Calculated properties

Task: estimate the CCSD(T)//ωB97X-D3(BJ) result for the capture of a free electron by vapor-phase TeCl(NCO) with dissociation to TeCl⁻ + NCO (remark: not checked against measurements).
Answer: thermochemical threshold energy at 0 K 0.19 eV

Q: What does r2SCAN-D4//ωB97X-D3(BJ) give for the gas-phase ion-pair formation e⁻ + TiF4(NHMe2) → TiF4⁻ + HNMe2⁺ + e⁻ (remark: not checked against measurements)?
A: The thermochemical threshold energy at 0 K is 7.76 eV.

Task: estimate the B2GP-PLYP-D3(BJ)//ωB97X-D3(BJ) result for the gas-phase dissociative electron attachment e⁻ + HfH(iPr)3 → Hf(iPr)3 + H⁻ (remark: not checked against measurements).
Answer: thermochemical threshold energy at 0 K 3.03 eV

Q: What does ωB97M-V//ωB97X-D3(BJ) give for the gas-phase dissociative ionization e⁻ + GaH2(NHMe) → GaH(NHMe)⁺ + H + 2 e⁻ (remark: not checked against measurements)?
A: The thermochemical threshold energy at 0 K is 10.11 eV.

Q: What does B2GP-PLYP-D3(BJ)//ωB97X-D3(BJ) give for the gas-phase dissociative electron attachment e⁻ + Ru(acac)(cod) → Ru(cod) + acac⁻ (acac: acetylacetonato, cod: 1,5-cyclooctadiene) (remark: not checked against measurements)?
A: The thermochemical threshold energy at 0 K is 1.37 eV.

Q: What does ωB97M-V//ωB97X-D3(BJ) give for the gas-phase DEA reaction RuOBr + e⁻ → RuBr⁻ + O (remark: not checked against measurements; a ground state's spin is unsure)?
A: The thermochemical threshold energy at 0 K is 3.04 eV.

Q: What does PBE0-D3(BJ)//ωB97X-D3(BJ) give for dissociative electron attachment to gas-phase CH2SiH3 yielding H⁻ and SiH3CH (parent molecule: silylmethyl radical) (remark: not checked against measurements)?
A: The thermochemical threshold energy at 0 K is 3.74 eV.

Task: estimate the B2GP-PLYP-D3(BJ)//ωB97X-D3(BJ) result for dissociative electron ionisation of an isolated CCl2I molecule into CClI⁺, atomic chlorine and 2 outgoing electrons (remark: not checked against measurements).
Answer: thermochemical threshold energy at 0 K 11.46 eV

Task: estimate the r2SCAN-D4//ωB97X-D3(BJ) result for the gas-phase dissociative electron attachment e⁻ + SiCl2(OMe) → SiCl(OMe)⁻ + Cl (remark: not checked against measurements).
Answer: thermochemical threshold energy at 0 K 2.40 eV

Task: estimate the B2GP-PLYP-D3(BJ)//ωB97X-D3(BJ) result for the gas-phase DEA reaction CrO2Br2 + e⁻ → CrO2Br⁻ + Br (remark: not checked against measurements; the double hybrid and the other functionals disagree).
Answer: thermochemical threshold energy at 0 K 0.82 eV

Task: estimate the B2GP-PLYP-D3(BJ)//ωB97X-D3(BJ) result for dissociative electron ionisation of an isolated FeF2(CO)4 molecule giving neutral FeF(CO)4, F⁺ and 2 outgoing electrons (remark: not checked against measurements; the double hybrid and the other functionals disagree; a ground state's spin is unsure).
Answer: thermochemical threshold energy at 0 K 19.84 eV

Task: estimate the r2SCAN-D4//ωB97X-D3(BJ) result for the gas-phase dissociative electron attachment e⁻ + AcOtBu → (CH3)3COCO⁻ + CH3 (parent molecule: tert-butyl acetate) (remark: not checked against measurements).
Answer: thermochemical threshold energy at 0 K 2.53 eV

Q: What does r2SCAN-D4//ωB97X-D3(BJ) give for the gas-phase DEA reaction SnOBr + e⁻ → SnO⁻ + Br (remark: not checked against measurements)?
A: The thermochemical threshold energy at 0 K is 0.83 eV.

Q: What does r2SCAN-D4//ωB97X-D3(BJ) give for the gas-phase ion-pair formation e⁻ + Mo(iPrCp)H2 → MoH2⁺ (rearranged) + iPrCp⁻ + e⁻ (remark: not checked against measurements)?
A: The thermochemical threshold energy at 0 K is 8.92 eV.

Task: estimate the PBE0-D3(BJ)//ωB97X-D3(BJ) result for dissociative electron ionisation of an isolated CH2FCH2 molecule giving neutral C2H3F, H⁺ and 2 outgoing electrons (parent molecule: 2-fluoroethyl radical) (remark: not checked against measurements).
Answer: thermochemical threshold energy at 0 K 15.09 eV

Q: What does B2GP-PLYP-D3(BJ)//ωB97X-D3(BJ) give for the gas-phase dissociative electron attachment e⁻ + SiH3(hmds) → SiH2(hmds)⁻ + H (hmds: bis(trimethylsilyl)amido) (remark: not checked against measurements)?
A: The thermochemical threshold energy at 0 K is 2.45 eV.